Computed values

- unfunctionalized (0001) face of hexagonal La₂O₃, C atom (in C2H3O2; bonded to 3 H and C) of reacted acetic acid (split into C2H3O2 (on La) and H (on O)), coverage 0.83 per nm²: r2SCAN on r2SCAN+rVV10 geometries (remark: other products may be lower; a little less sure, as it converged slowly) final-state Bader charge of C, including the core-hole charge -1.10 e, adsorbate's uptake of Bader electrons in response to core ionisation (overstates the charge transfer) 0.12
- Ge dangling bond back-bonded to three O atoms near the GeO₂/Ge(001) interface, 3.7 Å into the amorphous GeO2 from interface 2, total charge 0, reaction: Ge• + H2 → Ge-H + H: r²SCAN (remark: one path at one site in one model; only H's modes are counted; not checked against measurements) ZPE correction to the forward barrier (H) -0.095 eV, ZPE(TS) − ZPE(initial state), D isotope -0.067 eV, ΔE_ZPE,rev (H) -0.011 eV, zero-point energy correction to the reverse barrier for deuterium -0.008 eV, zero-point energy correction to the reaction energy, with hydrogen -0.083 eV, ΔE_ZPE (reaction, D) -0.059 eV